At the r2SCAN level, Pb₃SSe₂SnTe (space group Pmm2, no. 25) shows a volume of 30.1 Å³/atom.